Q: What does DFT (LDA) give for AlGa2Sb3 (space group Imm2) (remark: doubtful: the gap is so narrow that the bands may be inverted)?
A: The electron band mass is 0.02 m_e.

Task: estimate the vdW-DF-cx result for Ru3Rh2Al5 (space group P4/mmm) (-2% biaxial strain in the (100) plane).
Answer: calculated bandgap energy 0.00 eV